{"compound": "am-InGaZnO4", "system": "O atom (bonded to 1 In and 2 Ga; 3.30 Å from the defect) at an O vacancy (charge 0; the missing O was bonded to 2 In and 1 Ga; nearest metals In at 1.9 Å, In at 1.9 Å, Ga at 3.0 Å, In at 3.1 Å and Ga at 3.5 Å)", "method": "LAK on r2SCAN geometries", "remark": "such values missed their lab check; a learned potential made the glass", "quadrupole coupling C_Q of ¹⁷O [MHz]": 4.25}